{"compound": "single tantalum atom in place of Si in the top plane of the Mo/Si-terminated tetragonal MoSi2 (110) surface", "method": "rev-vdW-DF2", "h_Ta above the clean-surface top atomic plane [Å]": 0.13, "Ta offset from the lattice site [Å]": 0.14, "d_min(Ta–Si) [Å]": 2.59, "d_min(Ta–Mo) [Å]": 2.69, "net Bader charge of Ta [e]": 0.80, "maximum displacement of the host atoms [Å]": 0.14}
{"compound": "substitutional Ta at a lattice site 1.9 Å below the ferromagnetic Co(0001) surface", "method": "rev-vdW-DF2", "h_Ta above the clean-surface top atomic plane [Å]": -1.89, "Ta offset from the lattice site [Å]": 0.05, "d_min(Ta–Co) [Å]": 2.50, "net Bader charge of Ta [e]": 1.09, "slab magnetic moment change [μ_B]": -5.3, "maximum displacement of the host atoms [Å]": 0.15}